First-principles data

Compound  System  Method  Remark  Result
bare tungsten(110)  reaction SiH3(NiPr2) → SiH2(NiPr2)* + H* (SiH3(NiPr2) = (diisopropylamino)silane) at a full inhibitor layer of aniline (bound by aniline → C6H6N* + ½ H2; 2.7 per nm²), 1.48 nm² cell, gas at 10 Pa  transition-state theory on optB88-vdW//r2SCAN+rVV10  not checked against measurements; a higher saddle may lie on the way; an unconfirmed saddle; assumes that the H is carried off; with estimated vibrations  log10 of the net rate per site in s⁻¹ at 150 °C, ignoring competing reactions 4.3; log10 of the net rate per site in s⁻¹ at 250 °C, ignoring competing reactions 4.3; log10 of the net rate per site in s⁻¹ at 350 °C, ignoring competing reactions 4.3
pristine TiN(100)  reaction MoCl5 → MoCl4* + Cl* at a full inhibitor layer of p-toluidine (bound by toluidine → C7H8N* + ½ H2; 5.6 per nm²), 1.78 nm² cell, gas at 10 Pa  transition-state theory on optB88-vdW//r2SCAN+rVV10  not checked against measurements; from a constrained structure, not a true saddle; the top may be a constrained point on the way into the layer; with estimated vibrations  log10 of the reactive uptake coefficient at 400 °C -52.5
amorphous MoO3 with 4.1 OH per nm² (a model of molybdenum's native oxide)  reaction Ru(EtCp)2 → C14H17Ru* + H* (by C-H scission; Ru(EtCp)2 = bis(ethylcyclopentadienyl)ruthenium) at a full inhibitor layer of pyridine (bound by pyridine → C5H4N* + H*; 2.0 per nm²), 1.46 nm² cell, gas at 10 Pa  transition-state theory on optB88-vdW//r2SCAN+rVV10  not checked against measurements; a higher saddle may lie on the way; a structure isn't fully relaxed; from a constrained structure, not a true saddle; its electronic state is in doubt; one patch of a glass that a learned potential made; the product can fall back, so it assumes a further step that takes 1 s; with estimated vibrations  log10 of the net rate per site in s⁻¹ at 150 °C, ignoring competing reactions -30.7; log10 of the net rate per site in s⁻¹ at 250 °C, ignoring competing reactions -25.5; log10 of the net rate per site in s⁻¹ at 350 °C, ignoring competing reactions -23.6
NH2/NH-terminated amorphous Si3N4 (4.3 NH2/nm², 4.3 NH/nm²)  bis(cyclopentadienyl)dihydridomolybdenum adsorbed on a full inhibitor layer of acetic acid (bound by AcOH + NH2* → C2H3O2* + NH3; 4.3 per nm²), less one molecule per cell,, 1.16 nm² cell, gas at 10 Pa  transition-state theory on rev-vdW-DF2//r2SCAN+rVV10  not checked against measurements; one patch of a glass that a learned potential made; the slab has a lower form; with estimated vibrations  log10 θeq of the intact molecule at 250 °C, neglecting reactions -6.6